Computed values

According to SevenNet-0 (machine-learned potential), TiNbRu2 in Fm-3m (at p = 10 GPa) has a lowest ω_opt(Γ) (< 0 if imaginary) of 83.39 1/cm.
According to PET-OMat-S (machine-learned potential), an isolated sheet of ordered GeS0.5Se0.5 (remark: doubtful: it relaxed to a cell whose proportions differ from the given one's by over 8%) has a lowest ω_opt(Γ) (< 0 if imaginary) of 74.03 1/cm.
According to MACE-MPA-0 (machine-learned potential), TiRuO3 in R3c has a lowest ω_opt(Γ) (< 0 if imaginary) of -97.59 1/cm.
According to MACE-MPA-0 (machine-learned potential), ordered RbTa0.5Nb0.5O3 in Fm-3m has a lowest ω_opt(Γ) (< 0 if imaginary) of -199.7 1/cm.
At the PBE level, Nb2AlC MAX phase (at p = 6 GPa) shows a lowest ω_opt(Γ) (< 0 if imaginary) of 87.08 1/cm.
According to SevenNet-l3i5 (machine-learned potential), GeTeO4 in Cmmm has a lowest ω_opt(Γ) (< 0 if imaginary) of 48.31 1/cm.
At the PET-OMAD-S (machine-learned potential) level, PdTe2 in P-3m1 shows a lowest ω_opt(Γ) (< 0 if imaginary) of 71.18 1/cm.
According to PET-MAD-S 1.6 (machine-learned potential), MgHfSi in P63/mmc has a lowest ω_opt(Γ) (< 0 if imaginary) of 133.5 1/cm.
According to PBEsol, LiAu7O4 in C2/m has a lowest ω_opt(Γ) (< 0 if imaginary) of -110.9 1/cm.
According to PET-MAD-S 1.6 (machine-learned potential), InSb (uniaxial ε_[111] = +1%, ε⊥ = 0) has a lowest ω_opt(Γ) (< 0 if imaginary) of 171.7 1/cm.
According to PBE, InGaSe3 in R-3 has a lowest ω_opt(Γ) (< 0 if imaginary) of 45.03 1/cm.
At the rigid-ion Morse (force field) level, ordered Sn0.5Si0.5O2 in Cc (remark: doubtful: it relaxed to a cell whose proportions differ from the given one's by over 8%) shows a lowest ω_opt(Γ) (< 0 if imaginary) of 39.06 1/cm.